Calculated properties

formula  case  theory  remark  result
bare Cu(100)  reaction Ru(EtCp)2 → C14H17Ru* + H* (by C-H scission; Ru(EtCp)2 = bis(ethylcyclopentadienyl)ruthenium) at a full inhibitor layer of aniline (bound by aniline → C6H6N* + ½ H2; 3.9 per nm²), 1.01 nm² cell, gas at 10 Pa  transition-state theory on optB88-vdW//r2SCAN+rVV10  not checked against measurements; with estimated vibrations  log10 of the rate constant of the reverse reaction in s⁻¹ at 250 °C 9.4; log10 γ (γ = reaction probability per collision) at 250 °C -21.7
W(110) (clean surface)  reaction MoCl5 → MoCl4* + Cl* at a full inhibitor layer of pinacolborane (bound by HBpin → BC6H12O2* + ½ H2; 2.7 per nm²), 1.48 nm² slab cell, gas phase at 10 Pa  transition-state theory on rev-vdW-DF2//r2SCAN+rVV10  not checked against measurements; each molecule is taken to wait as the bound ion; from a constrained structure, not a true saddle; its electronic state is in doubt; the inhibitors move aside, over an unknown barrier; the rate leaves out the wait in a deeper state, so may be far too fast; the top may be a constrained point on the way into the layer; with estimated vibrations  log10 of the rate constant of the reverse reaction in s⁻¹ at 400 °C -8.7; log10 γ (γ = reaction probability per collision) at 400 °C -2.1
TiN(100) (clean surface)  reaction C4H10O3P* + H2 → BuPO3H2 + H* at a full inhibitor layer of butylphosphonic acid (bound by BuPO3H2 → PC4H10O3* + ½ H2; 5.6 per nm²), 1.78 nm² slab cell, gas phase at 10 Pa  transition-state theory on optB88-vdW//r2SCAN+rVV10  r2SCAN+rVV10 missed its lab check on layers' densities and losses; a higher saddle may lie on the way  log10 of the rate constant of the reverse reaction in s⁻¹ at 250 °C 10.5; log10 γ (γ = reaction probability per collision) at 250 °C -32.7
a-HfO$_2$ with a surface OH coverage of 6.7 per nm²  reaction [C6H6O3P]* + HfCl4 → Cl* + [C6H6O3P]HfCl3* at a full inhibitor layer of phenylphosphonic acid (bound by PhPO3H2 + OH* → PC6H5O3* + H* + H2O; 3.3 per nm²), 1.19 nm² slab cell, gas phase at 10 Pa  transition-state theory on r2SCAN+rVV10  not checked against measurements; from a constrained structure, not a true saddle; in the adsorbed product the ligand only bridges to the surface; one patch of a glass that a learned potential made; the top may be a constrained point on the way into the layer; the top of the way in, as none of the reaction's own was located; with estimated vibrations  log10 of the rate constant of the reverse reaction in s⁻¹ at 250 °C 5.4
bare Ru(0001)  reaction CCTBA → Co2(CO)5(C6H10)* + CO* (CCTBA = dicobalt hexacarbonyl tert-butylacetylene) at a full inhibitor layer of aniline (bound by aniline → C6H6N* + ½ H2; 1.9 per nm²), 1.57 nm² cell, gas at 10 Pa  transition-state theory on r2SCAN+rVV10  not checked against measurements; from a constrained structure, not a true saddle; other bonds change too; the top may be a constrained point on the way into the layer; with estimated vibrations  log10 of the rate constant of the reverse reaction in s⁻¹ at 250 °C -21.1
Mo(110)-(2×1)-O (0.5 ML, threefold hollow sites)  reaction Ru(dmbd)(CO)3 → C9H9O3Ru* + H* (by C-H scission, on the surface's metal atoms; Ru(dmbd)(CO)3 = tricarbonyl(2,3-dimethylbutadiene)ruthenium), 1.12 nm² slab cell, gas phase at 10 Pa  transition-state theory on r2SCAN+rVV10  this method missed its lab check on sticking probabilities  log10 of the rate constant of the reverse reaction in s⁻¹ at 250 °C 8.7; log10 γ (γ = reaction probability per collision) at 250 °C -1.4